{"formula": "reaction 1/2 [RhCl(PF3)2]2(g) + 1/10 Si2H6(g) → Rh(s) + 2 PF3(g) + 1/5 SiCl2(g) + 3/5 HCl(g)", "xc": "r²SCAN+rVV10//rev-vdW-DF2", "remark": "this method missed its lab check, putting depositions too far uphill", "reaction free energy ΔG(T = 200 °C, p_i = 1 bar for each gas) [eV]": -0.20}